Computed values

compound & symmetry & case & method & remark & result \\
\hline
A15 Mo₃Si & - & -3% biaxial strain in the (001) plane & DFT (LDA) & doubtful & N(E) within ~0.2 eV of EF 0.488 states/eV per atom \\
RhCo₆Pt & P4/mmm, #123 & -3% biaxial strain in the (100) plane & DFT-PBEsol & - & N(E) within ~0.2 eV of EF 1.242 states/eV per atom; spin polarisation of the electronic states near the Fermi level -46.85 %; largest single-site spin moment (m_max) 1.748 μB; average of the two in-plane principal stresses (tension taken as positive) -10.42 GPa \\
A15 Nb3Sn & Pm-3n & -1% biaxial strain in the (110) plane & optB86b-vdW & doubtful: the cells may differ in a second way, such as a distortion that only some of them made, so their differences needn't come from the stated change & N(E) within ~0.2 eV of EF 1.347 states/eV per atom \\
NbIr₂ & Cmcm, #63 & - & DFT-r2SCAN & - & N(E) within ~0.2 eV of EF 0.818 states/eV per atom \\
Li3SbTe4 & Cmmm & - & DFT-HSE06 & - & N(E) within ~0.2 eV of EF 0.170 states/eV per atom \\
KSnS₂ & R-3m, #166 & - & DFT-PBEsol & - & N(E) within ~0.2 eV of EF 0.792 states/eV per atom; mean Fermi velocity ⟨vF⟩ 2.363 10⁵ m/s; modulus of rigidity (Hill average) 16.05 GPa; aggregate Young's modulus Y (VRH) 42.46 GPa; elastic constant C11 56.73 GPa; elastic constant C12 28.14 GPa \\
ZrAuCuIn & F-43m, #216 & - & DFT-r2SCAN & - & N(E) within ~0.2 eV of EF 0.354 states/eV per atom \\
ZrRuMnAl & F-43m, #216 & +1.6% uniaxial strain along [001] & DFT (LDA) & - & N(E) within ~0.2 eV of EF 1.086 states/eV per atom; mean Fermi velocity ⟨vF⟩ 1.858 10⁵ m/s; spin polarisation of the electronic states near the Fermi level -83.54 %; largest single-site spin moment (m_max) 1.716 μB; ΔE vs. the undeformed cell 2.097 meV/atom; uniaxial stress (tension positive) 2.950 GPa \\
BaPd₂Ga & R-3m, #166 & - & DFT-PBEsol & - & N(E) within ~0.2 eV of EF 0.473 states/eV per atom; mean Fermi velocity ⟨vF⟩ 5.087 10⁵ m/s \\
MnFe₃ & Pmma, #51 & +4.5% uniaxial strain along [100] & DFT-r2SCAN & - & N(E) within ~0.2 eV of EF 0.734 states/eV per atom; spin polarisation of the electronic states near the Fermi level -61.62 %; largest single-site spin moment (m_max) 3.618 μB; ΔE vs. the undeformed cell 0.818 meV/atom; uniaxial stress (tension positive) 1.942 GPa \\
Cu₂AuGaSe₄ & I-42m, #121 & - & vdW-DF2 & doubtful: the average over energy may be far from the value at the Fermi level itself, and can even change the other way & N(E) within ~0.2 eV of EF 0.623 states/eV per atom \\
Ca₂Rh₃Zn & R-3m, #166 & - & WC & - & N(E) within ~0.2 eV of EF 0.900 states/eV per atom \\
PbCd₂SnSe₄ & Pmmm, #47 & - & DFT-r2SCAN & - & N(E) within ~0.2 eV of EF 0.144 states/eV per atom \\
InYSe₂ & Cccm, #66 & - & DFT-r2SCAN & - & N(E) within ~0.2 eV of EF 0.297 states/eV per atom \\
Ta₅Cr₂ & R-3m, #166 & +1.5% biaxial strain in the (0001) plane, other dimensions held & optB86b-vdW & - & N(E) within ~0.2 eV of EF 1.090 states/eV per atom \\
IrNi5 & P-62m & at 4 GPa & AM05 & - & N(E) within ~0.2 eV of EF 1.598 states/eV per atom; spin polarisation of the electronic states near the Fermi level -52.06 %; largest single-site spin moment (m_max) 0.691 μB \\